L12 Pd3Fe (space group Pm-3m) by MACE-MPA-0 (machine-learned potential) → lowest zone-centre optic mode frequency (negative when imaginary) 130.5 cm⁻¹
NbSi3C2Ge2 (space group No. 156), under an applied pressure of 6 GPa by GGA-PBEsol → cell volume per atom 13.8 Å³ per atom